Calculated properties

With r2SCAN+SOC, we obtain for TlGeP (P3m1) a density of states within about 0.2 eV of the Fermi energy of 0.025 states/eV per atom.

With HSEsol, we obtain for the Zr-Hf-Ir compound Zr2Hf3Ir (R-3m) a density of states within about 0.2 eV of the Fermi energy of 0.807 states/eV per atom.

With vdW-DF3-opt1, we obtain for V2S (vanadium sulfide) (P4/nmm) a density of states within about 0.2 eV of the Fermi energy of 0.739 states/eV per atom.

Calculations on AlB3P2As2 (P3m1) (under biaxial strain of +1% in the (0001) plane) with r2SCAN yield a density of states within about 0.2 eV of the Fermi energy of 0.086 states/eV per atom, a strain energy per atom of 2.406 meV per atom and an average in-plane stress (tensile positive) of 2.678 GPa.

With PBEsol+D4, we obtain for MgCuO2 (P4/mmm) a density of states within about 0.2 eV of the Fermi energy of 0.172 states/eV per atom, a ⟨vF⟩ of 6.574 10⁵ m/s, an elastic modulus C11 of 400.9 GPa, an elastic modulus C12 of 239.1 GPa, an elastic modulus C13 of 5.45 GPa and an elastic modulus C33 of 250.2 GPa.

Calculations on the La-Pd-Cu compound La2PdCu (P4/mmm) with r2SCAN yield a density of states within about 0.2 eV of the Fermi energy of 0.857 states/eV per atom and a ⟨vF⟩ of 4.402 10⁵ m/s.

With LDA, we obtain for the Ni-Cu-Al compound NiCu2Al3 (Cmmm) a density of states within about 0.2 eV of the Fermi energy of 0.207 states/eV per atom.

With r2SCAN+D3(BJ)-ATM+SOC, we obtain for 3R-niobium disulphide a density of states within about 0.2 eV of the Fermi energy of 0.920 states/eV per atom and a ⟨vF⟩ of 2.168 10⁵ m/s.

Calculations on the Sc-Zr-Ru-Au compound ScZrRuAu (P4mm) with PBEsol yield a density of states within about 0.2 eV of the Fermi energy of 0.796 states/eV per atom, a Voigt–Reuss–Hill shear modulus of 46.75 GPa, an isotropic Young's modulus in the Voigt–Reuss–Hill (VRH) scheme of 126.7 GPa, an elastic modulus C11 of 222.5 GPa, an elastic modulus C12 of 95.22 GPa and an elastic modulus C13 of 124.1 GPa.

Calculations on tricopper antimonide (I4/mmm) (in the unit cell of Ni3Sb) with MS-PBEl yield a density of states within about 0.2 eV of the Fermi energy of 0.344 states/eV per atom and a ⟨vF⟩ of 8.615 10⁵ m/s.

With r2SCAN, we obtain for Ca2CuS3 (calcium copper sulfide) (Immm) a density of states within about 0.2 eV of the Fermi energy of 0.111 states/eV per atom.

With LDA, we obtain for CrB-type YGe (Cmcm) (applied [010]–[100] shear of +2.4%) a density of states within about 0.2 eV of the Fermi energy of 0.495 states/eV per atom, a ⟨vF⟩ of 4.578 10⁵ m/s, a strain energy per atom of 2.162 meV per atom and a shear stress τ of 1.332 GPa.

Calculations on the Ti-Mo-Al compound Ti3MoAl2 (P4/mmm) (in the unit cell of Ti3MoGa2) with LDA yield a density of states within about 0.2 eV of the Fermi energy of 0.659 states/eV per atom.

Calculations on the Au-Pd-In compound AuPd2In (I4/mmm) with LDA (VWN) yield a density of states within about 0.2 eV of the Fermi energy of 0.272 states/eV per atom.

Calculations on TaTiC (tantalum titanium carbide) (Pmmn) (in the unit cell of ZrTiC) with HSE06 yield a density of states within about 0.2 eV of the Fermi energy of 0.471 states/eV per atom.

Calculations on Mn2FeCo (Pmm2) (at 4 GPa) with r2SCAN+rVV10 yield a density of states within about 0.2 eV of the Fermi energy of 1.040 states/eV per atom and a ⟨vF⟩ of 2.962 10⁵ m/s.

With HSE06, we obtain for VNbCN (I41md) a density of states within about 0.2 eV of the Fermi energy of 0.460 states/eV per atom.

With OFR2, we obtain for Zr2CdN (zirconium cadmium nitride) (Cmcm) a density of states within about 0.2 eV of the Fermi energy of 0.512 states/eV per atom.

Calculations on SrNi2B2N (I4/mmm) (on the lattice of SrRh2B2N) with AM05 yield a density of states within about 0.2 eV of the Fermi energy of 0.536 states/eV per atom.

Calculations on the Pd-Zn-Al compound Pd2ZnAl (P4/mmm) with PBEsol+SOC yield a density of states within about 0.2 eV of the Fermi energy of 0.369 states/eV per atom and a ⟨vF⟩ of 7.923 10⁵ m/s.

Calculations on the Ti-Mo compound TiMo2 (Cmmm) with optB88-vdW yield a density of states within about 0.2 eV of the Fermi energy of 1.093 states/eV per atom.

With PBEsol, we obtain for the Hf-Hg compound Hf5Hg (P4/mmm) a density of states within about 0.2 eV of the Fermi energy of 1.147 states/eV per atom.

With optPBE-vdW, we obtain for the Au-Cu-Ga compound AuCu5Ga2 (I4/mmm) a density of states within about 0.2 eV of the Fermi energy of 0.318 states/eV per atom.

Calculations on Nb3Ge5As (C2) with r2SCAN yield a density of states within about 0.2 eV of the Fermi energy of 0.318 states/eV per atom.